Simulation summary

Crystal & Symmetry & Case & Method & Remark & Result \\
\hline
Ti4SnGeO12 & C222 & - & AM05 & - & effective mass of electrons 2.72 m₀ \\
TaNbAsP & Imm2 & - & PET-OMat-S (machine-learned potential) & - & enthalpy of formation -0.77 eV per atom \\
S1 Se1 Sn1 & #1 & atomically thin sheet, 1-layer & HSE06@PBE & doubtful & electron affinity χ 5.05 eV \\
Al3 Ga3 N4 P2 & #8 & - & PBEsol & - & a 5.814 Å; unit-cell parameter b 10.17 Å; lattice constant c 5.444 Å \\